DFT results

Compound & Space group & Functional & Resistivity times mean free path along worst axis [×10⁻¹⁶ Ω m²] \\
\hline
MgFeSn$_4$ & I4/mcm & DFT-r2SCAN & 43.6 \\